First-principles data

Within WC, Sr4O2IBr3 (#8) is found to have an excess enthalpy over a mechanical mixture of Ibam Sr2OI2 and Ibam Sr2OBr2 of 7.848 meV/atom.